First-principles data

HSE06 gives the (100) surface of Y2Te3 in Fddd (8.6 Å film) an E_vac − E_CBM of 3.88 eV. PBEsol predicts that a (100) slab of monoclinic Ba2Cu2Cd2S5 in C2/m (19.9 Å thin film) has an E_vac − E_CBM of 2.61 eV. r²SCAN gives a (11-20) slab of rhombohedral BaMg2Zn2Ge2 in R-3m (4.5 Å thin film) an E_vac − E_CBM of 3.10 eV. HSE06 predicts that a (100) slab of tetragonal CdSn2Te3 in I4/mmm (8.8 Å thin film) (remark: doubtful: this k-mesh is coarse for a metal) has an E_vac − E_CBM of 4.11 eV.